Computed values

the gas-phase oxidative addition Ir(acac)(CO)2 + Si2H6 → Ir(SiH3)2(acac)(CO)2, acac: acetylacetonate / ωB97X-D3(BJ) / cleaved Si-Si bond distance in the product: 3.14 Å / product Mayer bond order (MBO) for the broken Si–Si bond: 0.13 / Ir-Si distance (shorter new bond in the product): 2.36 Å / Ir-Si Mayer bond order (shorter new bond in the product): 0.88 / Ir-Si distance (longer new bond in the product): 2.40 Å / Ir-Si Mayer bond order (longer new bond in the product): 0.82
(2×1)-reconstructed Ge(100) carrying one Cl on every dimer atom, etch step (*Ge)GeCl3 + *Ge-Cl → *Ge-*Ge + GeCl4(g), where the two that stay were already bonded before the step (GeCl4 leaving, with a neighbour's Cl; once the site has reacted with 2 HCl), 1.28 nm² surface cell / rev-vdW-DF2//r2SCAN+rVV10 (remark: not checked against measurements; includes the strain of a crowded layer) / reaction energy to the adsorbed products, before desorption: 0.56 eV
Si-I, F–Au complex (F_i–Au_Si), q = 0, S = 1, approx. Cs point group / r2SCAN on HSE06 geometries (remark: the ground state is unsure) / total gold spin population: 0.25 electrons / total fluorine spin population: 0.02 electrons / total silicon spin population: 1.73 electrons
solid Zn(tmeda)Cl2, molecular solid, space group: P21/c, formula units per primitive cell: 4 / rev-vdW-DF2 / D_calc: 1.554 g cm⁻³ / unique-axis cell parameter: 13.137 Å / Γ-point frequency of the lowest optical branch: 23 cm-1
AlMe2Cl adsorbed on fluorinated α-Al2O3(0001), with 15.3 bridging F per nm², associative (non-dissociative) adsorption at 0.73 nm⁻² / r2SCAN+rVV10 / adsorbate charge state from Bader charge analysis (net charge, electron gain negative): 0.04 e / vacuum level shift ΔE_vac due to adsorption: 0.14 eV
tetragonal (P42/nmc) ZrO2 with Sn on 3.12% of the cation sites and uncompensated vacancies on 1.56% of the O sites, stress-free, one quasi-random Zr31SnO63 cell / PBEsol (remark: not checked against measurements) / calculated band gap (counting any defect levels): 2.8 eV
clean tungsten (110) surface, inhibitor layer of butanoic acid (bound by nPrCOOH → C4H7O* + O* + ½ H2), 1.48 nm² supercell / r2SCAN+rVV10 (remark: this method missed its lab check on layers' densities and losses; the first product reacted further) / incremental reaction energy per molecule from 0 to 0.7 molecules per nm²: -4.24 eV / incremental reaction energy per molecule from 0.7 to 1.3 molecules per nm²: -4.39 eV / incremental reaction energy per molecule from 1.3 to 2 molecules per nm²: -4.47 eV / incremental reaction energy per molecule from 2 to 2.7 molecules per nm²: -3.83 eV / incremental reaction energy per molecule from 2.7 to 3.4 molecules per nm²: -2.81 eV / incremental reaction energy per molecule from 3.4 to 4 molecules per nm²: -2.73 eV
gas-phase dissociative ionization e⁻ + TeH(iPr) → TeH⁺ + iPr + 2 e⁻ / ωB97M-V//ωB97X-D3(BJ) (remark: not checked against measurements) / minimum energy thermochemically required for the reaction at 0 K: 11.07 eV
antipolar Pbca polymorph of Hf0.5Zr0.5O2 co-substituted with gadolinium (6.25% of metal sites) and cerium (3.12% of metal sites) and compensated by oxygen vacancies (1.56% of oxygen sites), σ = 0, single SQS configuration, Zr15Hf14Gd2CeO63 / r2SCAN+rVV10 / ECN(Ce): 6.6 / mean bond length around Ce: 2.279 Å / ECN(O): 3.4 / mean bond length around O: 2.148 Å
the gas-phase dissociative electron attachment e⁻ + SnMe2I2 → SnMeI2 + CH3⁻ / ωB97M-V//ωB97X-D3(BJ) (remark: not checked against measurements) / minimum energy thermochemically required for the reaction at 0 K: 2.75 eV
adsorbate-free Mo(110), O atom (in C5MoO5; bonded to C, and to 3 Mo of the surface) of the adsorbed product of the step Mo(CO)6 → Mo(CO)5* + CO*, areal coverage of 0.89 per square nanometer / r2SCAN+rVV10 (remark: the product may have lower forms) / O-C bond distance: 1.35 Å / d_min(O_ads–Mo_surf): 2.27 Å / longest O–Mo(surf) bond length: 2.35 Å / vertical offset Δz from the highest non-H atom of the pre-adsorption surface: 1.6 Å
ZB AlN containing 50% gallium (cation basis), σ = 0, single SQS configuration, Al24Ga24N48 / HSE06 on r2SCAN+rVV10 geometries (remark: this method missed its lab check) / calculated band gap (counting any defect levels): 4.2 eV